Computed values

Lu7InO12 (Pm) was studied in DFT-LDA (remark: doubtful: it includes the strain energy of another functional's geometry), where its ΔEf equals -3.59 eV atom⁻¹.

fluorite-type PtSn₂ (+2.4% biaxial (110) strain at constant perpendicular cell length) was studied in OFR2, where its average DOS within approximately ±0.2 eV of the Fermi level equals 0.362 states/eV per atom, its mean Fermi speed equals 8.699 10⁵ m/s, its strain energy equals 18.16 meV per atom and its half-trace of the in-plane stress tensor (compression negative) equals 5.221 GPa.

Within HSE06 hybrid DFT, IrNi (Pm-3m, No. 221) is found to have a Poisson's ratio from the Hill-averaged bulk and shear moduli of 0.368.

Within rigid-ion Morse (force field), MgZn₂O₃ (Immm, No. 71) (remark: doubtful: it relaxed to a cell whose proportions differ from the given one's by over 8%) is found to have a cell volume per atom of 10.2 Å^3/atom.

Within DFT-LDA, In₅SnBiSb₂Te (P1, No. 1) (remark: doubtful: it includes the strain energy of another functional's geometry) is found to have an energy relative to the composition-weighted average of In₅SnSb₃Te and In₅SnBi₃Te in their P1 forms of 0.676 meV per atom.

Within r2SCAN+D4, BeCuInSe3 (Cm) is found to have a theoretical Eg^dir of 0.679 eV.

IrRhZnSn (F-43m, No. 216) was studied in PET-MAD-S 1.6 (machine-learned potential), where its lowest zone-center optical phonon frequency (negative if imaginary) equals 133.8 cm⁻¹.

Within MACE-MPA-0 (machine-learned potential), hexagonal iron germanide is found to have a ΔEf of -0.13 eV atom⁻¹.

Within PET-MAD-S 1.6 (machine-learned potential), LuYTl₂Te₃S (Pm, No. 6) is found to have a cell volume per atom of 32.4 Å^3/atom.

Within r2SCAN+SOC, ZrAuAl (P63mc) is found to have a cell volume per atom of 18.7 Å^3/atom.

BiSbTe₂Br₂ (Pm, No. 6) was studied in rVV10, where its frequency of the highest optical mode at Γ in the computed cell equals 163.7 cm⁻¹ and its energy relative to the composition-weighted average of SbTeBr and BiTeBr in their P21/m forms equals -0.152 meV per atom.

Within vdW-DF, Ca₂Ag₂SeTeF₂ (P4mm, No. 99) is found to have a cell volume per atom of 21.4 Å^3/atom.

Li2Ca2AsP (P-4m2) was studied in r2SCAN meta-GGA (remark: doubtful), where its hole effective mass (harmonic mean over directions) equals 2.008 m₀.

Ag₂ZnTiTe₄ (I-4, No. 82) was studied in DFT-LDA (remark: without LO-TO splitting), where its highest-frequency Γ mode without LO–TO splitting equals 280 cm⁻¹.

La2InSi (P4/mmm) (on the lattice of La2InGa) was studied in r2SCAN meta-GGA (remark: doubtful), where its mean Fermi speed equals 3.401 10⁵ m/s.

Experimentally, unstrained TiSe (hexagonal, P63/mmc) has a = 3.566, c = 6.233 Å. titanium monoselenide (TiSe) (P6₃/mmc, No. 194) (-1% [0001] uniaxial strain) was studied in DFT (PBEsol), where its lattice constant a equals 3.370 Å, its c lattice constant equals 6.693 Å, its crystallographic density Dx equals 6.398 g/cm^3, its mean nearest-neighbour (NN) spacing equals 2.566 Å, its minimum distance from Se to its nearest neighbors equals 2.566 Å and its d_max from Se to its first coordination shell equals 2.566 Å.